When the (010) surface of Ti3Re2AuHg [Cmmm] is calculated with PET-MAD, on structures that it relaxed and DFT didn't (remark: on (010), next to Au), the H2 dissociation final-state energy E_FS (adjacent fragments, ML potential energies and geometries) is 0.22 eV.